DFT results

At the r2SCAN-D4//PBE0-D3(BJ) level, the gas-phase reaction Si(NMe2)3(OSiMe3) → Si(NMe2)3 + OSiMe3 (remark: not checked against measurements) shows a bond dissociation enthalpy at 298 K of 550.2 kJ/mol.

At the ωB97M(2)//PBE0-D3(BJ) level, the gas-phase reaction GeH3(CF3) → GeH3 + CF3 shows a bond dissociation enthalpy at 298 K of 324.0 kJ/mol.